Calculated properties

We ran PBEsol+DMFT at 600 K with a fixed double counting on B2 FeCo (Pm-3m) (double counting: fixed, bands: pbesol, kelvin: 600) and found that its magnetic ions' share of the states at the poorer edge of the gap by DMFT, taken as 0 if there is no gap or a wide band sets it is 0.00 % and its mean lasting moment of the Fe atoms by DMFT is 2.40 μB.
We ran r2SCAN+DMFT at 600 K with a fixed double counting on tetragonal LuMnC (P4<sub>2</sub>/mmc, no. 131) (double counting: fixed, bands: r2scan, kelvin: 600) and found that its magnetic ions' share of the states at the poorer edge of the gap by DMFT, taken as 0 if there is no gap or a wide band sets it is 0.00 %.
When hexagonal Cr<sub>4</sub>InGeC<sub>2</sub> (P6<sub>3</sub>/mmc, no. 194) (double counting: fixed, bands: pbesol, kelvin: 300) is calculated with PBEsol+DMFT at 300 K with a fixed double counting, the magnetic ions' share of the states at the poorer edge of the gap by DMFT, taken as 0 if there is no gap or a wide band sets it is 0.00 %.
We ran PBEsol+DMFT at 600 K with a fixed double counting on rhombohedral Ni<sub>3</sub>Pt<sub>2</sub>Cu<sub>3</sub> (R-3m, no. 166) (double counting: fixed, bands: pbesol, kelvin: 600) and found that its magnetic ions' share of the states at the poorer edge of the gap by DMFT, taken as 0 if there is no gap or a wide band sets it is 0.00 %.